Computed values

- ordered W0.5Mo0.5N(11-20) surface (P3m1, no. 156), 5.8 Å film: DFT (PBEsol) surface formation energy 1.58 J/m^2
- Ga2Ge2O7 (C2/c), (001) surface, 9.3 Å film: HSE06@PBE ionisation energy 8.71 eV
- TiV2H4 (I41/a): PET-MAD-S 1.6 (machine-learned potential) K0 145 GPa
- RuIr2 (P-3m1, no. 164): DFT (PBEsol) computed bandgap 0.00 eV
- ordered CdSe0.5Te0.5(11-20) surface (P3m1, no. 156), 6.6 Å film: HSE06+D3(BJ) ionisation energy 6.08 eV
- rock-salt TiC(110) surface, 9.1 Å film: rSCAN electron work function 3.93 eV; vs experimental value: work function = 3.7 eV ((110) face)
- AlCl3 (C2/m), sheet, 3 layers: PBEsol+D3(BJ) EA 2.62 eV
- β-Ga2O3(100) surface, 11.9 Å film: PET-OMat-S (machine-learned potential) surface formation energy 0.45 J/m^2